{"compound": "Ti2TaAl5", "space_group": "P4/mmm", "system": "neutral Al vacancy (next to 8 Al and 4 Ti), 32-atom cell, from the pure elements", "method": "PET-OMAD-S (machine-learned potential)", "defect formation energy [eV]": 1.76}
{"compound": "orthorhombic CdO4SiZn", "space_group": "I212121, No. 24", "system": "neutral Cd-on-Si antisite, 28-atom cell, μ_i = μ_i(pure element)", "method": "PET-OMat-S (machine-learned potential)", "defect formation energy [eV]": 9.74}
{"compound": "Cd6SSe5", "space_group": "Cm", "system": "neutral Se vacancy (site 2 of 5), 24-atom cell, from the pure elements", "method": "r²SCAN+D3(BJ)", "remark": "doubtful: it includes the strain energy of another functional's geometry", "defect formation energy [eV]": 3.37}
{"compound": "monoclinic AlN3Sc2", "space_group": "P2/m, No. 10", "system": "neutral H interstitial, 24-atom cell, μ_i = μ_i(pure element)", "method": "PET-OMat-S (machine-learned potential)", "defect formation energy [eV]": 1.03}